Simulation summary

wurtzite GaN (space group P63mc), Mn on Ga's site next to interstitial F, charge 0, spin 3/2, about Cs symmetry, nucleus: Ga with 4 N at 1.95 to 2.05 Å and 1 F at 2.04 Å, 3.15 Å from the atom with the most spin, mean of 2 alike by DD-PBE0 on HSE06 geometries → ⁶⁹Ga quadrupolar coupling constant C_Q 13.4 MHz, net spin within the atom's Voronoi cell 0.007 electrons